Task: estimate the HSE06 hybrid DFT result for Cs2La2SSe3 in P3m1 (+1.5% biaxial strain in the (0001) plane, other dimensions held).
Answer: calculated lowest direct bandgap 3.453 eV

Q: What does HSE06 hybrid DFT give for SnGeHgO2Cl2 in Cm?
A: The calculated band-gap energy is 2.8 eV.

Q: What does DFT (PBEsol) give for ZnBi2TiO6 in R3?
A: The electron band mass is 1.28 m_0.

Task: estimate the HSE06 hybrid DFT result for orthorhombic ordered Al₀.₃₇₅In₀.₆₂₅ in Amm2 (remark: doubtful: the cell and its end members may not have kept one structure).
Answer: mixing energy relative to Al and In in the P63/mmc structure 151.6 meV per atom